First-principles data

transition-state theory on r2SCAN+rVV10 predicts that the reaction Si-H + HCl → Si-Cl + H2 of one molecule with one Si-H bond in a-Si:H supercell of composition H₁₂Si₁₀₈ (hydrogen atomic fraction 10%) (selected Si–H bond, r = 1.49 Å, low TS energy, Si (attacked) 1.49 Å from H and 2.34, 2.36, 2.37 Å from its Si neighbours, H (leaving) bound to 1 Si) (remark: not checked against measurements; a learned potential made the glass; other bonds change too; some cells of the glass have a lower form; may be several orders of magnitude too high; the highest of 3 saddles; a higher saddle may lie on the way; no tunnelling or back reaction) has a log10 of the rate per bond in s⁻¹ (in equilibrium with the gas at 1 bar, 25 °C) of -7.9.